First-principles data

r2SCAN + SOC predicts that holes in the valence band of LuSF (R-3m, rhombohedral) has a Seebeck coefficient (1e+18 cm⁻³ doping, 900 K) of 675 uV/K, a Seebeck coefficient (1e+19 cm⁻³ doping, 900 K) of 478 uV/K, a Seebeck coefficient (1e+20 cm⁻³ doping, 900 K) of 286 uV/K and a Seebeck coefficient (1e+21 cm⁻³ doping, 900 K) of 116 uV/K. HSE06 + SOC predicts that electrons in the conduction band of Ti₄CaO₉ (P4/n, tetragonal) has a Seebeck coefficient (1e+18 cm⁻³ doping, 900 K) of -714 uV/K, a Seebeck coefficient (1e+19 cm⁻³ doping, 900 K) of -516 uV/K, a Seebeck coefficient (1e+20 cm⁻³ doping, 900 K) of -317 uV/K and a Seebeck coefficient (1e+21 cm⁻³ doping, 900 K) of -123 uV/K.